DFT results

PBEsol run on NbS8Ta (P422, No. 89) finished: calculated band gap E_g = 0.0 eV
MACE-MPA-0 (machine-learned potential) run on cubic BN finished: ΔE_f = -1.3 eV/atom; vs expt.: formation enthalpy -266.8 kJ/mol (cubic (c-BN), 298 K, fluorine combustion calorimetry)
PBE+D3(BJ) run on ZrSnSe4 (P-3m1), In substituting for Sn, 1 in 4 (remark: doubtful: the moment doesn't fit the electron count, so bands are partly filled on this k-mesh) finished: total magnetic moment per cell = 0.681 Bohr magnetons, max. atomic spin moment m_s = 0.069 Bohr magnetons
PBE run on AlGa2Sb3 (Imm2, No. 44) finished: V/N = 30 Å³ per atom
PET-OMAD-S+D3(BJ) (machine-learned potential) run on Mo2S3Se3W (Cm, No. 8) finished: V/N = 18 Å³ per atom
LDA run on As2BiCs3F18 (P-3, No. 147) (remark: doubtful) finished: hole conductivity effective mass (directional harmonic mean) = 8.531 m0
PBE run on GeSi5W3 (Cm, No. 8), neutral vacant silicon site (Va_Si) (site 2 of 5), supercell size: 27 atoms finished: average outward relaxation of the first-neighbor shell around the defect = -0.031 Å, maximum host-atom displacement = 0.139 Å
PBE+D3(BJ) run on S3SeSnTi (P3m1, No. 156), neutral tin self-interstitial (Sn_i), supercell size: 24 atoms finished: maximum host-atom displacement = 0.414 Å
PBEsol run on STeZn2 (P3m1, No. 156) finished: unit cell dimension a = 4.036 Å, lattice parameter c = 6.643 Å, volumetric mass density = 5.146 g cm⁻³, average nearest-neighbour interatomic distance = 2.400 Å, average distance from S to its 4 nearest neighbors = 2.392 Å
LDA run on AuBiTe4 (P2/m, No. 10) finished: density of electronic states g(E) within roughly 0.4 eV on either side of the Fermi level = 0.403 states/eV per atom
HSE06@PBE run on AuGaGeSe4 (I-4, No. 82) finished: calculated band gap E_g = 1.2 eV
rev-vdW-DF2 run on TiAsCl (P3m1), sheet, 1 layer (remark: doubtful) finished: electron affinity χ = 4.7 eV
HSE06 run on zinc-blende BP, (110) surface plane, 19.2 Å thick layer finished: calculated band gap E_g = 1.1 eV; vs expt.: bulk BP (zincblende, F-43m): band gap 2.1 eV (300 K)
PBE+D3(BJ) run on Li2O3Te (C2/c, No. 15), sheet, thickness of 2 layers finished: calculated minimum direct band gap = 3.595 eV
PBE run on Mg3Cd3SeTe5 (P3m1) finished: calculated maximum gap around the Fermi energy = 1.158 eV, calculated gap between the highest occupied and lowest unoccupied levels = 1.158 eV
PBEsol run on Ca2PtZn (Amm2), (010) surface, 8.4 Å film finished: density of electronic states g(E) within roughly 0.2 eV on either side of the Fermi level = 0.522 states/eV per atom